{"formula": "thermal ALD of TiSi2 on Si-terminated C49-TiSi2(021) (axes a < c < b) from Ti(C6H6)2, then SiH2I2", "case": "doses: 10 Pa for 2 s then 100 Pa for 10 s, with 5 s purges", "xc": "a mean-field microkinetic model on r²SCAN+rVV10//rev-vdW-DF2 (worse than guessing on published processes)", "remark": "this model missed its lab check; growth from the precursor alone may be false; the model has no sink for the precursor's carbon, so any that stays limits growth; some by-products' volatility is assumed; no growth of TiSi2, with solid C favoured; that may be false, as this functional puts deposition too far uphill", "net Si growth per cycle (400 °C) [atoms/nm²]": 0.00, "net Ti growth per cycle (400 °C) [atoms/nm²]": 0.00}
{"formula": "β-Si3N4(0001) with 6.0 NH2 and 6.0 NH per nm²", "case": "reaction Cr(CO)6 → Cr(CO)5* + CO (neutral ligand's displacement), 1.50 nm² cell", "xc": "ωB97M-V//r²SCAN+rVV10", "remark": "not checked against measurements", "adsorption energy before reaction (negative if bound) [eV]": -0.45, "reaction energy (from the separated reactants to the separated products) [eV]": 0.21, "reaction energy (from the separated reactants to the adsorbed products, before desorption) [eV]": 0.13, "desorption energy of the gaseous product [eV]": 0.08}
{"formula": "gaseous Ge2H6", "case": "name: digermane", "xc": "binary-encounter-Bethe (BEB) theory on Hartree-Fock orbitals with an ωB97M-V threshold", "remark": "this method missed its lab check", "peak total electron-impact ionization cross section [Å²]": 9.33}
{"formula": "amorphous Ga-Zn oxide (Ga:Zn = 5:1)", "case": "Ga atom (bonded to 4 O; 2.33 Å from the defect) at interstitial H (charge -1; as H on metal; nearest metals Ga at 1.6 Å, Ga at 2.3 Å, Ga at 2.8 Å, Ga at 2.9 Å and Zn at 3.0 Å)", "xc": "r2SCAN meta-GGA", "remark": "such values missed their lab check; a learned potential made the glass; usually not the lowest form at this charge; the sign means little, as η is near 1", "quadrupole coupling C_Q of ⁷¹Ga [MHz]": -10.8, "field-gradient asymmetry η": 0.99}
{"formula": "surface-fluorinated monoclinic ZrO2(-111) (F coverage: 18.0 atoms/nm²)", "case": "reaction Zr* + N2H4(g) → Zr(N2H4)* at a top Zr atom (originally bonded to 6 F; already out on the surface, 6.4 Å from its lattice site), 1.33 nm² supercell with the surface rebuilt", "xc": "HSE06-D3(BJ)//r²SCAN+rVV10", "remark": "not checked against measurements; a state may be metastable; includes a rearrangement of the surface; the surface has many rebuilt forms, and lower ones may exist; the surface is metastable, as it has a lower form", "reaction energy of the ligand's uptake [eV]": -1.31}
{"formula": "elementary step Mo(PF3)2* → Mo(PF3)* + PF3* over Mo/Si-terminated MoSi2(110) (tetragonal phase)", "xc": "harmonic transition-state theory on optB88-vdW//rev-vdW-DF2", "remark": "the same calculation in rev-vdW-DF2 missed its lab check on barriers; a ligand is bound by another atom than usual; no saddle was found on the path", "log10 of the forward rate constant in s⁻¹ (200 °C)": 11.5, "log10 of the forward rate constant in s⁻¹ (300 °C)": 11.9, "log10 of the forward rate constant in s⁻¹ (400 °C)": 12.2, "log10 of the backward rate constant in s⁻¹ (300 °C, per site at unit coverages)": 9.9}
{"formula": "amorphous GaZnO_x (Ga/Zn = 2/1)", "case": "O atom (neighbours Ga at 1.93 Å (which has 5 O), Zn at 1.97 Å (4 O), Ga at 1.98 Å (4 O), Zn at 2.08 Å (4 O); 2.44 Å from the defect) at interstitial H (charge -1; as H on metal; nearest metals Zn at 1.7 Å, Ga at 1.7 Å, Ga at 2.8 Å, Ga at 3.0 Å and Ga at 3.4 Å)", "xc": "LAK on r²SCAN geometries", "remark": "such values missed their lab check; a learned potential made the glass; usually not the lowest form at this charge", "quadrupole coupling C_Q of ¹⁷O [MHz]": 2.50, "field-gradient asymmetry η": 0.61}
{"formula": "hexagonal wurtzite CdS (P6₃mc) containing 2.8×10²⁰ Ga per cm³ on Cd sites, 1.39% of them", "case": "periodic dopant array, charge state q = 0, cell fixed to the undoped r2SCAN+rVV10 lattice, no SOC", "xc": "r2SCAN meta-GGA", "remark": "not checked against measurements", "Fermi level above the conduction band edge (undoped host with as many electrons in jellium) [eV]": 0.680}
{"formula": "diffusion of the interstitial C along the coincidence interface of Al3Sc(111) with Si-terminated 3C-SiC(111)", "case": "4:13 lattice match, 13.9° rotation, strains of 4.1% and 4.1% in SiC", "xc": "DFT (PBEsol)", "remark": "the same calculation in r2SCAN missed its lab check; an idealized interface", "segregation energy from the same defect in bulk Al3Sc (negative if bound) [eV]": -0.47}
{"formula": "silicon-doped Hf0.25Zr0.75O2, monoclinic P21/c polymorph, 6.25% cation-site doping", "case": "fully relaxed, single Zr23Hf7Si2O64 SQS", "xc": "DFT (PBEsol)", "mean static permittivity (at fixed strain)": 19.1, "lowest principal static permittivity (at fixed strain)": 16.4, "middle principal static permittivity (at fixed strain)": 19.4, "highest principal static permittivity (at fixed strain)": 21.4}
{"formula": "Ta", "sg": "Im-3m", "case": "randomly placed Pd atoms on Ta sites, 3.0 per 100 lattice sites", "xc": "DFT (PBEsol)", "root-mean-square displacement of the atoms from their lattice sites [Å]": 0.02, "largest principal strain against the perfect crystal at equal volume (in any cell, uncertain by up to 2 points) [%]": 0.2}
{"formula": "HBr adsorbed on the clean Cu(110) surface", "case": "coverage 0.93 per nm², reacted: split into Br (on Cu) and H (on Cu), 1 Br-H bond opened", "xc": "vdW-DF2", "shortest bond from adsorbate Br to surface Cu [Å]": 2.48}
{"formula": "V_O–N complex near the m-HfO2(001)/a-SiO2 interface", "case": "in the amorphous SiO2, 0.6 Å away from interface 1", "xc": "HSE06 hybrid DFT", "remark": "one site in one model; the defect moves or rebonds away from this site", "net spin moment (charge state +1) [μB]": 0.00, "length of the N atom's shortest bond, to O (charge state +1) [Å]": 1.496, "intrinsic atomic orbital (IAO) charge of the N atom (charge state +1) [e]": -0.61}
{"formula": "amorphous InZnO_x (In/Zn = 1/1)", "case": "O atom (bonded to 1 In and 3 Zn; 3.04 Å from the defect) at an O vacancy (charge +2; the missing O was bonded to 2 In and 2 Zn; nearest metals Zn at 2.1 Å, Zn at 2.2 Å, In at 2.3 Å, In at 2.8 Å and In at 3.3 Å)", "xc": "HSE06 on r²SCAN geometries", "remark": "such values missed their lab check; a learned potential made the glass", "quadrupole coupling C_Q of ¹⁷O [MHz]": -2.98}
{"formula": "reaction Cu(cyclo[CCHCHCHCH])(P(CH3)3)* → Cu(P(CH3)3)* + cyclo[CCHCHCHCH]* on Al/Cu-terminated θ-CuAl2(101)", "xc": "harmonic transition-state theory on r²SCAN+rVV10//rev-vdW-DF2", "remark": "the same calculation in rev-vdW-DF2 missed its lab check on barriers", "log10 of the forward rate constant in s⁻¹ (200 °C)": 10.1, "log10 of the forward rate constant in s⁻¹ (300 °C)": 10.4, "log10 of the forward rate constant in s⁻¹ (400 °C)": 10.7, "log10 of the backward rate constant in s⁻¹ (300 °C, per site at unit coverages)": 5.9}
{"formula": "a shorted capacitor of wurtzite AlN (0001) between RhAl(110) electrodes", "case": "8 cation planes thick, CsCl-type RhAl strained to fit the film, abrupt single-domain model, polarized from bottom to top, with one N vacancy in the outermost layer at the bottom interface, one per 83 Å², neutral cell", "xc": "RPBE on r²SCAN+rVV10 geometries", "remark": "not checked against measurements; the electrode is strained by up to 6.4%; an electrode reconstructed", "vacancy formation energy (relative to N2 at 0 K, uncorrected) [eV]": 1.87}
{"formula": "4H-carborundum", "case": "Mg substituting for Si neighboring vanadium substituting for Si, 4H polytype, charge -1, Cs symmetry, local vibrational mode: the 4th highest of 5, mostly of atoms other than the defect's Mg, in a phonon gap", "xc": "r2SCAN meta-GGA", "remark": "its lab check passed, but had no case like this; the structure may be metastable in r2SCAN", "harmonic wavenumber [cm-1]": 701, "harmonic wavenumber (²⁶Mg in place of ²⁴Mg at the defect's Mg) [cm-1]": 700, "harmonic wavenumber (¹³C in place of ¹²C at a C 2.10 Å from the defect's Mg) [cm-1]": 685}
{"formula": "wurtzite-type Zn0.67Mg0.33O with beryllium substituted on 4.17% of the cation sites", "case": "0 GPa, Zn30Mg16Be2O48 quasirandom supercell, single configuration, one polar domain", "xc": "r²SCAN+rVV10", "clamped-ion piezoelectric constant e33 [C/m²]": -0.48, "internal-strain part of the piezoelectric constant e33 [C/m²]": 1.92, "clamped-ion elastic constant C33 [GPa]": 300}
{"formula": "the gas-phase oxidative addition Mo(C6H6)(CO)2 + HCl → MoH(C6H6)Cl(CO)2", "xc": "ωB97X-D3(BJ)", "remark": "the path may end in a higher isomer of the product", "Hirshfeld charge on the Mo in the product [e]": 0.31}
{"formula": "amorphous Al2O3 with 7.2 F per nm²", "case": "band of the antisymmetric Al-F stretch of F bonded to two Al (one mode per cell), 1.1 nm² cell", "xc": "r²SCAN+rVV10", "remark": "one small patch, and a learned potential made the glass", "mean length of the stretching bonds [Å]": 1.781, "Cartesian force constant between the bond's two atoms (along the bond) [eV/Å²]": 10.0}
{"formula": "bcc-W Σ11[1-10](332) STGB with B impurities", "case": "solute in interstitial positions, 4.25 per nm² of boundary area", "xc": "LAK + Landauer transport", "remark": "the same calculation in r2SCAN missed its lab check on pure metals' clean boundaries; the functionals differ widely on the added resistance; may not be converged", "specific resistance added to the clean boundary's [fΩ m²]": -0.13, "specific resistance [fΩ m²]": 2.10, "mean electron reflection probability [%]": 60.6, "Landauer conductance per area [×10¹⁵ S/m²]": 0.2886}
{"formula": "the gas-phase ligand exchange SnCl4 + GeH4 → SnHCl3 + GeH3Cl", "xc": "ωB97M-V//ωB97X-D3(BJ)", "remark": "not checked against measurements", "activation enthalpy at 298 K (from separated reactants, singlet path) [kJ/mol]": 145.6}
{"formula": "pristine cobalt (0001) substrate", "case": "S atom (bonded to 2 C, and to Co of the surface) of intact adsorbed thiophene, adsorption density 1.19 nm⁻²", "xc": "RPBE ΔSCF on r²SCAN+rVV10 geometries", "remark": "its lab check passed, but had no case like this; at best metastable, as a reacted form is lower", "core-level S 2p3/2 binding energy (from the Fermi level, calibrated to one measured line) [eV]": 163.51}
{"formula": "AlSc", "sg": "Pm-3m", "case": "vacancy-mediated Ru diffusion, from substitutional Ru on the Sc sublattice plus an Sc vacancy, the most stable pair having Ru on an Al site", "xc": "optB86b-vdW on r²SCAN geometries", "remark": "the same calculation in r2SCAN missed its lab check; the whole cell distorts, so it may depend on the cell's size; may not be converged with the cell's size; an upper bound", "activation energy of diffusion at a fixed vacancy concentration [eV]": 1.22}